With r2SCAN, we obtain for YTi4N6 in Cmcm a 450 nm reflectance of 40 %, a 550 nm reflectance of 32 %, a 633 nm reflectance of 28 % and a 650 nm reflectance of 27 %.
Calculations on Ag5PTe6 in C2/m with r2SCAN+rVV10 yield a 450 nm reflectance of 57 %, a 550 nm reflectance of 56 %, a 633 nm reflectance of 56 % and a 650 nm reflectance of 55 %.
With r2SCAN, we obtain for Y3N2S in P63/mmc a 450 nm reflectance of 12 %, a 550 nm reflectance of 18 %, a 633 nm reflectance of 33 % and a 650 nm reflectance of 36 %.
Calculations on SrCaPdAg in F-43m with r2SCAN yield a 450 nm reflectance of 45 %, a 550 nm reflectance of 65 %, a 633 nm reflectance of 69 % and a 650 nm reflectance of 69 %.